First-principles data

The (101) surface of Li5SbTe (P4/mmm) was studied in HSE06, as a correction to r2SCAN+rVV10, where its ionisation energy by HSE06 equals 3.37 eV and its electron affinity by HSE06 at the most stable face equals 2.08 eV.
The (0001) face of Li2VCl6 (R-3, No. 148) was studied in HSE06, as a correction to r2SCAN+rVV10, where its ionisation energy by HSE06 equals 8.56 eV and its electron affinity by HSE06 at the most stable face equals 6.31 eV.